First-principles data

| formula | space group | system | theory | remark | result |
|---|---|---|---|---|---|
| SiC (carborundum) | P6₃mc | Li interstitial at the (6,2) double Shockley stacking fault on the (0001) plane, 4H polytype, Zhdanov numbers counted towards the Si face, charge +1 | HSE06 on r2SCAN geometries (VASP) | not checked against measurements; the roomier sites of the hexagonal layers at the fault's edges weren't tried; uncertain by about 0.01 eV from the potential step across the fault | segregation energy E_fault − E_far for the lowest site near the polar fault's middle, with E_far taken on the side where the guest's energy is lower 0.009 eV |
| Co/Si-terminated CoSi(100) with one Si atom 3.0 Å below the surface replaced by Rh | - | - | r2SCAN+rVV10 on rescaled rev-vdW-DF2 geometries | the same calculation in rev-vdW-DF2 missed its lab check on pure metals; the slab may have a lower magnetic state | segregation energy relative to the equivalent site 4.4 Å below the surface (negative if this site is favored) -0.07 eV |
| BAs (boron monoarsenide) | F4̄3m | antimony on a boron site at a coherent twin boundary (CTB) on (111), a rotation twin, charge 0 | r2SCAN (VASP) | not checked against measurements | segregation energy at the site closest to the fault plane (negative = bound) -0.009 eV; segregation energy at the lowest-energy site near the fault (negative = bound) -0.389 eV; change in the fault energy per 1% of sites (of the B sites, estimated for a dilute random solution) -1.3 mJ/m² |
| RuAl (ruthenium monoaluminide) | Pm3̄m | substitutional Ti on the Ru sublattice at an anti-phase boundary on (110), with a shift of 1/2[1-11], after sliding sideways from the ideal structure | PBEsol on r2SCAN geometries | not checked against measurements | segregation energy to the near-fault site favored by r2SCAN, though not by this method, with negative values indicating binding -0.050 eV |
| Hf | P63/mmc | V on Hf's site at the I2 stacking fault on (0001) | RPBE on r2SCAN geometries | not checked against measurements | segregation energy at the site closest to the fault plane (negative = bound) -0.049 eV; segregation energy at the lowest-energy site near the fault (negative = bound) -0.076 eV |
| Ti (titanium) | P6₃/mmc | Se substituting for Ti at the unstable stacking fault for 1/3[1̄21̄0] slip on (101̄0) | RPBE on r2SCAN geometries | not checked against measurements | segregation energy at the site closest to the fault plane (negative = bound) 0.136 eV; segregation energy at the lowest-energy site near the fault (negative = bound) -0.583 eV |
| substitutional Sc on one Al site 2.9 Å below the Al-terminated NiAl(100) surface | - | - | RPBE on rescaled rev-vdW-DF2 geometries | the same calculation in rev-vdW-DF2 missed its lab check on pure metals | segregation energy relative to the equivalent site 5.7 Å below the surface (negative if this site is favored) -0.25 eV |
| H at one Ti site 0.2 Å deep in the TiN(100) slab | - | H sits at the side of the vacancy, whose formation is included | rev-vdW-DF2 | this method missed its lab check on pure metals; reference state: run without spin, though it may be magnetic | segregation energy relative to the equivalent site 4.2 Å below the surface (negative if this site is favored) -0.40 eV |
| Os (osmium) | P6₃/mmc | substitutional Se solute on the Os site at the (0001) deformation fault (I2) | PBEsol on r2SCAN geometries | not checked against measurements; the reference site may not be converged | segregation energy at the site closest to the fault plane (negative = bound) -0.741 eV |
| BP (boron monophosphide) | F4̄3m | antimony on a boron site at a coherent twin boundary (CTB) on (111), a rotation twin, charge 0 | r2SCAN (VASP) | not checked against measurements; a lower structure may be missing | segregation energy at the site closest to the fault plane (negative = bound) 0.122 eV; segregation energy at the lowest-energy site near the fault (negative = bound) -0.119 eV; change in the fault energy per 1% of sites (of the B sites, estimated for a dilute random solution) 8.3 mJ/m² |
| InP (indium monophosphide) | F4̄3m | substitutional Fe on the In sublattice at an anti-phase boundary on (110), after sliding sideways from the ideal structure, charge 0 | DFT (r2SCAN) | not checked against measurements; an electronic state is unsure; the reference site may not be converged; the guest's magnetic state differs between sites | segregation energy at the site closest to the fault plane (negative = bound) 0.004 eV |
| AlN (aluminium nitride) | F4̄3m | Sn substituting for Al at an intrinsic stacking fault (ISF) on (111), charge +1 | HSE06 on r2SCAN geometries (VASP) | not checked against measurements; uncertain by about 0.02 eV from the potential step across the fault | dopant segregation energy at the site closest to the fault plane, taken from the side of the polar fault with the lower dopant energy, negative values meaning segregation is favored 0.373 eV; minimum segregation energy over sites near the planar fault, for the side of the polar fault on which the defect has the lower energy, negative if bound to the fault 0.113 eV |
| Ta in place of one Si atom 2.1 Å below the Sc-terminated ScSi(010) surface | - | axes c < a < b, Ta relaxes off the site | RPBE on rescaled rev-vdW-DF2 geometries | the same calculation in rev-vdW-DF2 missed its lab check on pure metals; a host atom moved far off its site; reference state: run without spin, though it may be magnetic | segregation energy relative to the equivalent site 5.4 Å below the surface (negative if this site is favored) -0.64 eV |
| Ag | Fm-3m | Ti on Ag's site at the coherent twin boundary on (111) | DFT (r2SCAN) | not checked against measurements | segregation energy at the site closest to the fault plane (negative = bound) 0.054 eV; segregation energy at the lowest-energy site near the fault (negative = bound) 0.003 eV |
| Ru (elemental ruthenium) | Fm3̄m | cadmium on a ruthenium site at a coherent twin boundary (CTB) on (111) | PBEsol on r2SCAN geometries | not checked against measurements; the reference site may not be converged | segregation energy at the site closest to the fault plane (negative = bound) 0.362 eV; segregation energy at the lowest-energy site near the fault (negative = bound) -0.093 eV |
| HfN (hafnium(III) nitride) | Fm3̄m | Si substituting for N at the cation-centred (111) coherent twin boundary | RPBE on r2SCAN geometries | not checked against measurements; the reference site may not be converged | segregation energy at the site closest to the fault plane (negative = bound) -0.375 eV |